Computed values

* Ba2RhZn (P63/mmc, hexagonal): r2SCAN+rVV10 density 5.25 g/cm³, energy above competing phases -32 meV/atom, cohesive energy 3.31 eV/atom, states at Fermi level 0.76 per eV per atom
* (0001) Li2Cd3O4 surface (R-3m, rhombohedral), against: water: G0W0@r2SCAN, with the vacuum from r2SCAN ionisation energy by G0W0 4.80 eV, electron affinity by G0W0 2.74 eV
* PrRh2Sn4 (Pnma, orthorhombic): DFT (r2SCAN) formation energy -0.66 eV/atom
* Ta2Nb3C4P (R-3m, rhombohedral), spin-paired calculation: DFT (r2SCAN) formation energy -0.63 eV/atom
* FeSiB (C2/m, monoclinic), double counting: fixed, kelvin: 600: r2SCAN+DMFT at 600 K with a fixed double counting, paramagnetic paramagnet's gap by DMFT 0.0 eV
* γ-Fe2WO6: hybrid DFT (HSE06) formation energy -1.89 eV/atom
* Bi2Ga2Te5 (P-3m1, trigonal): DFT-LDA density 7.71 g/cm³, energy above competing phases 88 meV/atom, states at Fermi level 0.36 per eV per atom
* Gd2PdSb4 (P-4m2, tetragonal): DFT (r2SCAN) density 8.15 g/cm³, energy above competing phases 56 meV/atom, cohesive energy 4.05 eV/atom, states at Fermi level 0.47 per eV per atom
* (121) orthorhombic yttrium indium oxide surface: DFT (r2SCAN) ionization potential 6.28 eV
* corundum-type cobalt(III) oxide, spin-paired calculation: DFT (r2SCAN) density 6.54 g/cm³, cohesive energy 4.92 eV/atom [experiment: Co2O3 (phase not stated): density 5.18 g/cm³ (288 to 298 K)]
* Rb2SnP2 (Ibam, orthorhombic): hybrid DFT (HSE06) magnetic moment 0.00 μB/atom
* orthorhombic strontium bismuth tantalate (Cmc21, orthorhombic): DD-r2SCANH with spin-orbit coupling excess of the least direct gap over the band gap by DD-r2SCANH 0.05 eV